Calculated properties

Formula & Symmetry & Case & Theory & E_vac − EF [eV] \\
\hline
WMo3Ru4 & P-6m2 & (11-20) surface, 4.1 Å film & DFT-HSE06 & 3.87 \\
Cu6InSn & P-6m2, no. 187 & (11-20) face, 13.6 Å thick film & DFT-PBEsol & 4.45 \\